optB88-vdW predicts that Cr₇Co (Im3̄m) (well-separated dopants) (remark: doubtful) has a DOS within ~0.4 eV of EF of 0.666 states/eV per atom, a spin polarisation near the Fermi level of 32.10 %, a total spin magnetic moment of the cell of 5.955 Bohr magnetons and a largest local spin magnetic moment μ_spin of 1.534 Bohr magnetons.

BEEF-vdW gives VSnS₄ (Pmn2₁) a DOS within ~0.4 eV of EF of 0.463 states/eV per atom, a spin polarisation near the Fermi level of 72.03 % and a largest local spin magnetic moment μ_spin of 1.046 Bohr magnetons.

SCAN predicts that a neutral native Sn interstitial (Snᵢ) in Sn₂GeSi₉ (P1) (pure-element reservoirs, 24-atom supercell) (remark: doubtful: it includes the strain energy of another functional's geometry) has a formation enthalpy of 3.89 eV.

r²SCAN+rVV10 gives a neutral native O interstitial (Oᵢ) in MgMnO₂ (P2₁/m) (calculated in a cell of 32 atoms) a total spin magnetic moment of the cell of 0.000 Bohr magnetons and a largest local spin magnetic moment μ_spin of 4.464 Bohr magnetons.

HSE06 predicts that the (010) surface of CsPbAs (R3m) (19.6 Å film) has a surface energy σ of 0.29 J/m2.

MS-B86bl predicts that a Cd-for-Zn substitution (CdZn) in Sc₄Pd₂NiZn (R3̄m) (1/4 substitution) has a DOS within ~0.4 eV of EF of 0.673 states/eV per atom.

LDA gives the (001) surface of B19 WIr (Pmma) (14.4 Å film) (remark: doubtful: it includes the strain energy of another functional's geometry) a surface energy σ of 2.97 J/m2.

PBEsol gives V₄AgS₈(001) surface (I4̄m2) (film thickness 9.6 Å) a WF of 5.30 eV.